First-principles data

compound  space group  system  theory  result
ordered Na0.5Li0.5O4Cl  Amm2  (010) slab, 3.4 Å film  PET-OMat-S (machine-learned potential)  surface formation energy 0.16 J/m2
Mn6NdSi3Ge3  P3m1  -  MACE-MPA-0 (machine-learned potential)  Voigt–Reuss–Hill shear modulus 81.83 GPa; Young's modulus E in the Hill approximation 199.9 GPa; largest normal-mode wavenumber at the simulation cell's Brillouin-zone center 378.4 1/cm; energy relative to the composition-weighted average of NdMn6Ge6 and NdMn6Si6 in their P6/mmm forms 14.01 meV per atom; Voigt-Reuss-Hill Poisson ratio ν_VRH 0.221; v_L (polycrystal) 5.751 km s⁻¹